DFT results

La2Au3Sn6 (I4mm)
functional: N12
density of states within about 0.4 eV of the Fermi level: 0.464 states/eV per atom

orthorhombic MoPdPt intermetallic (Cmmm, orthorhombic)
functional: DFT (r2SCAN)
volume: 15 Å³/atom

tetragonal Zn₂SeO (P4̄m2, tetragonal)
functional: PBEsol+U+D4
remark: doubtful
mean electronic relative permittivity: 7.062
long-wavelength refractive index (mean over directions): 2.657

monoclinic cobalt platinum nickel silicide CoPtNi₂Si₄ (Pm, monoclinic)
functional: vdW-DF-cx
volume: 13 Å³/atom

monoclinic Au₃Ni₄In₂ intermetallic (C2/m, monoclinic), -2% biaxial strain parallel to (001)
functional: DFT-PBEsol
volume: 14 Å³/atom

In2CuAu3Sn3 (P3m1)
functional: r2SCAN+rVV10
energy of formation: -0.1 eV/atom

CsRbLi2GeO4 (P-1)
functional: MACE-MPA-0+D3(BJ) (machine-learned potential)
volume: 16 Å³/atom

rhombohedral In₂Al₅As₆Sb (R3m, rhombohedral), uniaxial [11̄00] strain of +1.5%
functional: PET-MAD-S 1.6 (machine-learned potential)
energy relative to the unstrained cell: 1.494 meV/atom
uniaxial stress, positive in tension: 1.274 GPa

cubic LiMgPtPb intermetallic (F4̄3m, cubic)
functional: hybrid DFT (HSE06)
energy of formation: -0.6 eV/atom

InAl3As2P2 (P3m1)
functional: PET-MAD-S 1.6 (machine-learned potential)
volume: 23 Å³/atom

Hf3Ti3CoSeS (P-6), +0.8% biaxial strain in the (0001) plane
functional: DFT (r2SCAN)
calculated band gap: 0.0 eV

Tl2YBiS4 (P2/m)
functional: DFT-PBEsol
bulk modulus: 50 GPa

orthorhombic BaSrMgS₂I₂ (Cmcm, orthorhombic)
functional: hybrid DFT (HSE06)
energy of formation: -1.9 eV/atom

Ta2V4FeIr (Pm)
functional: PET-OMat-S (machine-learned potential)
volume: 14 Å³/atom

trigonal Ge₄Si₅C₃ (P3m1, trigonal)
functional: DFT (r2SCAN)
volume: 16 Å³/atom

tetragonal Re₄Fe₂PtNi₃ intermetallic (P4mm, tetragonal)
functional: MACE-MPA-0 (machine-learned potential)
lowest optical phonon at the zone centre (negative if imaginary): 63.69 cm⁻¹

PbFBr, nanosheet
functional: HSE03
electron affinity: 3.9 eV

tetragonal CaPt₂Au₄ intermetallic (I4/mmm, tetragonal), uniaxial [110] strain of +2.4%
functional: DFT (r2SCAN)
lattice constant a: 6.960 Å
lattice constant c: 5.415 Å
density: 15.43 g/cm³
mean distance to the nearest neighbour: 2.793 Å
shortest distance from Pt to its first shell of neighbours: 2.708 Å
longest distance from Pt to its first shell of neighbours: 2.881 Å

monoclinic titanium platinum nickel silicide TiPtNi₂Si₄ (Pm, monoclinic)
functional: DFT (r2SCAN)
energy of formation: -0.5 eV/atom

tetragonal ScIrRu₂ intermetallic (P4/mmm, tetragonal)
functional: MACE-MPA-0 (machine-learned potential)
volume: 15 Å³/atom

tetragonal TaTi₅Co₂ intermetallic (P4̄m2, tetragonal)
functional: DFT-PBEsol
lowest optical phonon at the zone centre (negative if imaginary): 105.2 cm⁻¹

tetragonal NaInGeS₄ (I4̄, tetragonal)
functional: PBEsol+D3
volume: 25 Å³/atom

monoclinic Co₃Cu₃Sn₂ intermetallic (Pm, monoclinic)
functional: DFT (r2SCAN)
remark: doubtful: the cell isn't fully relaxed
energy of formation: 0.2 eV/atom

V2WSiGe5 (P1), -2.4% uniaxial strain along [010]
functional: DFT-PBEsol
volume: 14 Å³/atom

cubic strontium tin oxide Sr₆SnO₈ (Fm3̄m, cubic)
functional: DFT (LDA)
energy of formation: -3.0 eV/atom

monoclinic zirconium selenide ZrSe₃ (P2₁/m, monoclinic), applied [010]–[100] shear of +2.25%
functional: HSE06+D3
mean distance to the nearest neighbour: 2.529 Å
shortest distance from Zr to its first shell of neighbours: 2.723 Å
longest distance from Zr to its first shell of neighbours: 2.871 Å

tetragonal Zr₈W intermetallic (I4/mmm, tetragonal)
functional: hybrid DFT (HSE06)
calculated band gap: 0.0 eV

triclinic nickel germanide Ni₄Ge (P1̄, triclinic), lattice fixed to that of Pd₄Ge
functional: DFT-PBEsol
mean distance to the nearest neighbour: 2.503 Å
mean distance from the Ni site to its 12 nearest neighbours: 2.768 Å

hexagonal ZrCo₆Ge₄Si₂ (P6̄m2, hexagonal), ε_biax = +3% in the (0001) plane, all other strains zero
functional: DFT-PBEsol
calculated band gap: 0.0 eV

triclinic C₆H₈O₄ (P1, triclinic), external pressure of 4 GPa
functional: r2SCAN+D3(BJ)
volume: 7 Å³/atom

orthorhombic ordered Ni₄Zn₂.₅Hg₀.₅Ge (Cmmm, orthorhombic), +1.6% biaxial strain parallel to (001)
functional: DFT-PBEsol
volume: 12 Å³/atom

trigonal Ru₆Co₄CuNi intermetallic (P3m1, trigonal)
functional: PET-OMat-S (machine-learned potential)
energy of formation: 0.1 eV/atom